LaIr4Sn6 in I-42m
functional: DFT (r2SCAN)
resistivity–mean free path product along the worst axis: 113 ×10⁻¹⁶ Ω m²